Computed values

With r²SCAN, we obtain for Zr₃InCN [P3̄m1, No. 164] a density of states N(E) averaged over approximately E_F ± 0.4 eV of 0.358 states/eV per atom.
With HSEsol, we obtain for HfNb11Mn8Ru4 [I4/mmm] a density of states N(E) averaged over approximately E_F ± 0.4 eV of 0.342 states/eV per atom.
With PBEsol, we obtain for a neutral Fe vacancy in Mn2FeCo [I-4m2] (32-atom cell) (remark: doubtful) a density of states N(E) averaged over approximately E_F ± 0.4 eV of 1.148 states/eV per atom, a spin polarization ratio near the Fermi energy of -1.16 %, a total magnetization of the cell of 11.48 μB and a maximum spin magnetic moment on a single atom of 2.025 μB.
With r²SCAN, we obtain for the neutral Au vacancy (VAu) (site 2 of 2) in MnAu₂Ga [Pmmm, No. 47] (32 atoms per supercell) a density of states N(E) averaged over approximately E_F ± 0.4 eV of 0.362 states/eV per atom, a total magnetization of the cell of 0.041 μB and a maximum spin magnetic moment on a single atom of 4.278 μB.
Calculations on the neutral Al vacancy (VAl) in Heusler NbCo₂Al (32 atoms per supercell) with r²SCAN yield a density of states N(E) averaged over approximately E_F ± 0.4 eV of 0.379 states/eV per atom, a total magnetization of the cell of 13.04 μB and a maximum spin magnetic moment on a single atom of 1.118 μB.
With HISS, we obtain for a Hf dopant on a Pd site (HfPd) (next to 9 Pd and 5 Ti) in Ti₃Pd₅ [P4/mmm, No. 123] (1 in every 20 substituted) a density of states N(E) averaged over approximately E_F ± 0.4 eV of 0.456 states/eV per atom.
Calculations on a neutral Ta vacancy in HfTa2SnSe8 [P2/m] (36-atom cell) with r²SCAN+D3(BJ) yield a density of states N(E) averaged over approximately E_F ± 0.4 eV of 0.189 states/eV per atom.
With PBEsol, we obtain for the neutral Zn vacancy (VZn) (site 1 of 3) in PtZn₃ [C2/m, No. 12] (32 atoms per supercell) a density of states N(E) averaged over approximately E_F ± 0.4 eV of 0.306 states/eV per atom.
Calculations on neutral antisite Hf on the Si sublattice (HfSi) (next to 3 Hf, 1 Nb, 9 Si and 1 Ti) in Hf₂TiNbSi₈ [C222, No. 21] (36 atoms per supercell) with PBEsol yield a density of states N(E) averaged over approximately E_F ± 0.4 eV of 0.338 states/eV per atom.
With PBEsol, we obtain for a Nb dopant on a Ta site (NbTa) (next to 4 Co and 8 Ru) in Ta₂Ru₅Co [P4/mmm, No. 123] (25% Nb doping) a density of states N(E) averaged over approximately E_F ± 0.4 eV of 1.129 states/eV per atom.
Calculations on ordered Zr₀.₇₅Ti₀.₂₅N [C2/m, No. 12] with HSE06 yield a density of states N(E) averaged over approximately E_F ± 0.4 eV of 0.310 states/eV per atom.
Calculations on D019 Mn₃Ge with PBEsol yield a density of states N(E) averaged over approximately E_F ± 0.4 eV of 1.229 states/eV per atom, a spin polarization ratio near the Fermi energy of 40.00 % and a maximum spin magnetic moment on a single atom of 1.463 μB. In experiments on it, the ordered moment is 2 μB (hexagonal, for Mn, neutron diffraction).